DFT results

[BEEF-vdW on rev-vdW-DF2 geometries] pristine RuAl(110), ordered monolayer of the phosphonic acid C7H9O3P (R-PO(OH)2 → RPO3H* + ½ H2, R = benzyl), coverage 3.19 molecules nm⁻², 2 per surface cell (remark: this kind of calculation missed its lab check; r2SCAN+rVV10's magnetism here may be an artefact; such changes were mostly too negative): work-function modification Δϕ due to the coating = -1.39 eV
[BEEF-vdW on rev-vdW-DF2 geometries] HfO₂(1̄11) (monoclinic, clean surface), ordered monolayer of the phosphonic acid C6H2F5O3P (R-PO(OH)2 → RPO3H* + H*, R = pentafluorophenyl, H* on a surface anion), coverage 2.29 molecules nm⁻², 1 per surface cell (remark: this kind of calculation missed its lab check; such changes were mostly too negative; protons moved, so the layer isn't quite the equation's product): work function shift relative to the uncoated surface, from the vacuum potential step in the absence of band bending = 0.06 eV
[BEEF-vdW on rev-vdW-DF2 geometries] unmodified copper (100), ordered monolayer of the phosphonic acid C6H2F5O3P (R-PO(OH)2 → RPO3H* + ½ H2, R = pentafluorophenyl), coverage 2.63 molecules nm⁻², 1 per surface cell (remark: this kind of calculation missed its lab check; such changes were mostly too negative): work-function modification Δϕ due to the coating = 0.02 eV
[rev-vdW-DF2] bare monoclinic ZrO2(-111), ordered monolayer of the carboxylic acid C7H5F9O2 (R-COOH → RCOO* + H*, R = 1H,1H,2H,2H-perfluorohexyl, H* on a surface anion), 3.38 molecules per nm², 3 per cell (remark: this kind of calculation missed its lab check; such changes were mostly too negative): work function shift relative to the uncoated surface, from the vacuum potential step in the absence of band bending = 0.15 eV
[optB88-vdW on rev-vdW-DF2 geometries] unmodified iridium (111), ordered monolayer of the thiol C6H5F9S (R-SH → RS* + ½ H2, R = 1H,1H,2H,2H-perfluorohexyl), coverage 2.62 molecules nm⁻², 1 per surface cell (remark: this kind of calculation missed its lab check; such changes were mostly too negative; noisy by about 0.05 eV): work-function modification Δϕ due to the coating = -0.49 eV
[r²SCAN+rVV10 on rev-vdW-DF2 geometries] unmodified aluminum (111), ordered monolayer of the thiol C2H6S (R-SH → RS* + ½ H2, R = ethyl), coverage 4.84 molecules nm⁻², 1 per surface cell (remark: this kind of calculation missed its lab check; such changes were mostly too negative; a thicker slab binds a little more weakly): work-function modification Δϕ due to the coating = -1.04 eV
[r²SCAN+rVV10 on rev-vdW-DF2 geometries] unmodified cobalt (0001), ordered monolayer of the phosphonic acid C10H6F17O3P (R-PO(OH)2 → RPO3H* + ½ H2, R = 1H,1H,2H,2H-perfluorodecyl), coverage 3.17 molecules nm⁻², 1 per surface cell (remark: this kind of calculation missed its lab check; such changes were mostly too negative): work-function modification Δϕ due to the coating = -0.05 eV
[BEEF-vdW on rev-vdW-DF2 geometries] bare GeO₂(110) in the rutile structure, ordered monolayer of the alcohol C10H5F17O (R-OH → RO* + H*, R = 1H,1H,2H,2H-perfluorodecyl, H* on a surface anion), coverage 2.8 molecules nm⁻², 1 per surface cell (remark: this kind of calculation missed its lab check; sensitive to the slab's thickness; such changes were mostly too negative): work function shift relative to the uncoated surface, from the vacuum potential step in the absence of band bending = -0.04 eV